First-principles data

## SnSiO4 (C2), biaxial ε∥ = +3%, (010) plane
HSE06@PBE results
theoretical band gap: 4.94 eV

## TiMo3CN3 (P3m1), -0.8% biaxial strain in the (0001) plane
LAK results
density of states within about 0.2 eV of the Fermi level: 0.296 states/eV per atom